We ran B2GP-PLYP-D3(BJ)//ωB97X-D3(BJ) on the gas-phase dissociative ionization e⁻ + GeHMe → GeMe + H⁺ + 2 e⁻ (remark: not checked against measurements) and found that its thermochemical threshold energy at 0 K is 16.40 eV. When SOCl2 adsorbed on amorphous HfO2 with 6.7 OH per nm² (coverage 0.84 per nm², intact) is calculated with r²SCAN+rVV10 (remark: one small patch, and a learned potential made the glass; at best metastable, as a reacted form is lower in r2SCAN+rVV10), the deformation energy of the surface is 0.13 eV, the deformation energy of the adsorbate is 0.09 eV, the interaction energy of the deformed adsorbate and surface is -1.15 eV, the nonlocal dispersion term of the adsorption energy is -0.48 eV, the zero-point energy change on adsorption is 0.03 eV and the highest harmonic wavenumber of the adsorbate is 1207 cm-1. When wz-GaN with a cation-site Sc concentration of 41.7% ((0001) film, +1% biaxial strain, one Ga₂₈Sc₂₀N₄₈ SQS) is calculated with DFT-LDA (remark: not checked against measurements), the longitudinal sound speed along c at open circuit is 6.59 km/s. When non-defect Ga-O bond near the interface of a-InGa₃Zn₂O₈ covered by a-Al₂O₃ (1.3 Å into the amorphous Al2O3 from interface 1, total charge 0, reaction: among the atoms of Ga-O + H2, a step that breaks H-H and forms O-H and Al-H) is calculated with r²SCAN+rVV10 + transition-state theory with a kT/h prefactor (remark: one path at one site in one model; a more direct path may be much lower; a higher saddle may be missing; not checked against measurements), the log10 of the zero-point-corrected forward rate per second (at 125 °C) is -6.1, the log10 of the zero-point-corrected forward rate per second (at 400 °C) is 1.9, the log10 of the zero-point-corrected reverse rate per second (at 125 °C) is 5.9 and the log10 of the zero-point-corrected reverse rate per second (at 400 °C) is 9.0. When a gain peak (mostly the N-C stretch of CH2 bonded to C and N) in the infrared difference spectrum (after less before, reacting groups only, field normal to the surface, 20 cm-1 line width) of the step N-H* + Hf(NEtMe)4 → N-Hf(NEtMe)3* + HNEtMe on AlN(101̄0) passivated with one NH₂ group on every outermost Al and one H atom on every outermost N (in-plane cell area of 0.9 nm²) is calculated with r²SCAN+rVV10 (remark: not checked against measurements; noisy force constants; the product may have lower forms), the infrared intensity gained (per cell, as that of one line of the same height) is 17 km/mol. When a stack of pseudomorphic In0.5Al0.5As on In0.5Ga0.5As(001) (interface 2) is calculated with TASK (remark: the alloy is an ordered stand-in; the same calculation in HSE06 missed its lab check), the valence band offset (VBM of In0.5Ga0.5As less that of In0.5Al0.5As) is 0.26 eV. When a parallel bilayer of H-MoTe2 with its upper layer shifted 1/6 of the cell's long diagonal from AbA AbA stacking (under a vertical pressure of 1 GPa, sites lettered from the bottom, anions in capitals, AbA BcB is at 1/3) is calculated with r²SCAN+rVV10 (remark: not checked against measurements), the energy (enthalpy) relative to AbA BcB stacking is 79.78 meV per unit cell, the interlayer spacing between the facing atomic planes is 3.804 Å and the electrostatic potential step (vacuum above minus below) is -12.4 mV. When the reaction Al(N(CH3)2)2Cl* → Al(N(CH3)2)Cl* + N(CH3)2* on Al/Sc-terminated Al3Sc(111) is calculated with r²SCAN+rVV10//rev-vdW-DF2 (remark: the same calculation in rev-vdW-DF2 missed its lab check), the activation barrier from the adsorbed reactant is 0.70 eV and the energy of the transition state relative to the gas-phase reactant is -1.54 eV. We ran PBE0-D3(BJ)/SMD//B3LYP-D4 on the aqueous cleavage of the Si-O bond of Si(OSiH3)2Cl-OSiH3 (a cluster model of SiO2) by water (helped by H3PO4) (3 further explicit waters, etchant at 1 mol/L, associative path) (remark: this method missed its lab check; the change with temperature is unreliable) and found that its log10 of the Eyring rate per bond in s⁻¹ (80 °C, 1 mol/L of etchant) is -0.4 and its log10 of the Eyring rate per bond in s⁻¹ (160 °C, 1 mol/L of etchant) is -0.2. When Pt₂Si (I4/mmm) (tensile axis ∥ [110], all other σij = 0) is calculated with r2SCAN meta-GGA, the transverse strain (perpendicular to the load and to [001], at 1% tensile strain) is 0.0 %, the transverse strain (perpendicular to the load and to [001], at 1.75% tensile strain) is 0.0 % and the transverse strain (perpendicular to the load and to [001], at 2.1% tensile strain) is 0.0 %. When S at the As position in cubic AsGa (charge state +1, free-carrier scattering neglected, defect concentration 1 × 10²⁰ cm⁻³) is calculated with PBEsol (partly with r²SCAN force constants) + T-matrix and Boltzmann transport (remark: the same calculation in r2SCAN missed its lab check on dopants that give free carriers), the mean phonon-defect scattering rate from the mass change alone (0.5 THz) is 0.0050 ns⁻¹, the mean phonon-defect scattering rate from the mass change alone (1 THz) is 0.090 ns⁻¹, the mean phonon-defect scattering rate from the mass change alone (1.5 THz) is 0.65 ns⁻¹, the mean phonon-defect scattering rate from the mass change alone (2 THz) is 3.7 ns⁻¹, the mean phonon-defect scattering rate from the mass change alone (3 THz) is 12 ns⁻¹ and the mean phonon-defect scattering rate from the mass change alone (4 THz) is 3.4 ns⁻¹. When the aqueous oxidation of the Si-H bond of Si(NH2)3-H (a cluster model of hydrogen-rich nitride or polysilazane) by peracetic acid (3 further explicit waters, etchant at 1 mol/L, multistep oxidation) is calculated with LC-ωPBE-D3(BJ)/SMD//B3LYP-D4 (remark: this method missed its lab check; probably overstates the barrier, as another protonated group would leave first), the Gibbs energy barrier at 25 °C (largest rise from the reactants or any minimum reached first) is 69.3 kJ/mol and the log10 of the Eyring rate per bond in s⁻¹ (25 °C, 1 mol/L of etchant) is 0.6. We ran ωB97M-V/C-PCM//B3LYP-D4 on the aqueous reaction H2O2 + SiH2(SiH3)2 → H2O + SiH2(SiH3)(OSiH3) (undissociated molecules at 1 mol/L in pure water, no explicit solvent) (remark: checked against only a few measurements) and found that its Gibbs energy of reaction at 25 °C is -492.0 kJ/mol. When initially clean amorphous InGaZnO₄ after adsorption of 12.0 HBr/nm² (surface area of 1.16 nm² per cell) is calculated with r²SCAN+rVV10 (remark: a rebuilt layer, which a real surface needn't reach; one patch of a glass that a learned potential made), the mean Bader charge before the modification (lifted surface Zn bonded to 4 Br of the added atoms) is 1.28 e and the mean Bader charge after the modification (lifted surface Zn bonded to 4 Br of the added atoms) is 1.02 e. When an O vacancy in amorphous In-Ga-Zn oxide (In:Ga:Zn = 2:3:1) (174-atom sample no. 8, Fermi level at the conduction band minimum, against ½O2) is calculated with r2SCAN meta-GGA (remark: a learned potential made the glass; not checked against measurements), the formation energy at the most stable site (charge 0) is 2.58 eV. We ran binary-encounter-Bethe (BEB) theory on Hartree-Fock orbitals with an ωB97M-V threshold on gaseous TiCpMe2 (name: (cyclopentadienyl)dimethyltitanium) (remark: not checked against measurements; Hartree-Fock's electronic state may differ from DFT's) and found that its total electron-impact ionization cross section at 8 eV is 0.322 Å², its total electron-impact ionization cross section at 10 eV is 1.04 Å², its total electron-impact ionization cross section at 12 eV is 2.35 Å², its total electron-impact ionization cross section at 15 eV is 4.43 Å², its total electron-impact ionization cross section at 20 eV is 8.96 Å² and its total electron-impact ionization cross section at 30 eV is 15.3 Å².